{"formula": "Ca2Au7Zn12", "sg": "P-3", "xc": "r²SCAN", "V/N [Å3/atom]": 18.1}
{"formula": "Au₄Cr", "sg": "I4/m, No. 87", "xc": "r²SCAN", "V/N [Å3/atom]": 17.1}
{"formula": "TcNaF₆", "sg": "P312, No. 149", "xc": "r²SCAN", "V/N [Å3/atom]": 14.4}
{"formula": "HfBiBaNaO₆", "sg": "F-43m, No. 216", "xc": "r²SCAN", "V/N [Å3/atom]": 14.3}